| Crystal | Method | Remark | Volumetric mass density [g/cm³] |
|---|---|---|---|
| hydrogenated amorphous carbon (a-C:H) with 36% H | r²SCAN+rVV10 | the glass is a bond-switching model | 1.75 |